Simulation summary

## Rb2Cu2PaSe4 [C2/m]
r2SCAN+rVV10 results
hole effective mass along the b axis: 34 m0